Cu$_{2}$O$_{3}$Sr$_{2}$ [Fdd2] by r2SCAN => net moment 0.00 μB per atom